DFT results

## molybdenum (100) (clean starting surface, added chlorine coverage 2.5 nm⁻²), recoil ejection of Cl from the surface, outward normal impulse on an outermost chlorine atom bound to the surface via 2 molybdenum neighbors, recoil energy 4.989 eV, one trajectory in a 0.79 nm² simulation cell at 0 K
r2SCAN molecular dynamics results
remark: the fragment may still share charge with the slab where its flight was stopped
attractive force drawing Cl back to the surface after 10.13 fs: 2.13 eV/Å
attractive force drawing Cl back to the surface after 22.11 fs: 2.05 eV/Å
attractive force drawing Cl back to the surface after 36.32 fs: 1.51 eV/Å
attractive force drawing Cl back to the surface after 50.33 fs: 1.06 eV/Å
attractive force drawing Cl back to the surface after 70.07 fs: 0.60 eV/Å